crystal, space group, functional, remark, formation energy from the elements [eV atom⁻¹], measured
Sc2S3, C2/m, r²SCAN, -, -2.18, Sc2S3 (Fddd): formation enthalpy = -1171.5 kJ/mol (298 K)
Pd9AgAu2, P-3m1, PET-OMat-S (machine-learned potential), -, -0.06, -
cubic Cs2SiH6, No. 225, OFR2, -, -0.27, -
monoclinic Al2PSb, No. 8, OFR2, -, -0.39, -
rhombohedral NaGeP, No. 160, PET-OMAD-S (machine-learned potential), -, -0.31, -
tetragonal AgTi2As3, No. 115, rSCAN, -, -0.51, -
rhombohedral Ga4Al3As3Sb4, No. 160, SOGGA11, -, -0.18, -
Cs2PbCl3I, I4mm, LDA, doubtful: it includes the strain energy of another functional's geometry, -1.69, -
trigonal Ga3Al3P2Sb4, No. 156, HSE06, -, -0.27, -
cubic Cd3ZnO4, No. 215, r²SCAN, -, -1.26, -
trigonal SrZrTeO6, No. 149, r²SCAN, -, -2.53, -
monoclinic SiGeN2O, No. 4, BLYP, doubtful: it includes the strain energy of another functional's geometry, -0.98, -